Calculated properties

Al$_4$MoW$_3$B$_4$ (Amm2, No. 38); Meep, on r2SCAN; wire-grid transmittance at 365 nm: 58 %
Ru2ZrSn (Fm-3m), gap: HSE06, wavelength: 365, period: 100, width: 30, height: 150; an index that was given by hand (remark: with an index that was given by hand); wire-grid transmittance at 365 nm: 58 %; film's refractive index n at 365 nm: 4.02; film's extinction coefficient k at 365 nm: 2.49